Pr2NiSn6 (Cmmm)
functional: r2SCAN meta-GGA
remark: 4f moments left out
net spin moment: 0.00 μ_B/atom